1. trigonal RuCoNiAl3 [P3m1]: PET-OMat-S (machine-learned potential) (remark: without LO-TO splitting) highest Γ-point phonon frequency 368 cm^-1
2. monoclinic Cu2ZrTe3 [C2/m], at p = 4 GPa: r2SCAN (remark: without LO-TO splitting) highest Γ-point phonon frequency 250 cm^-1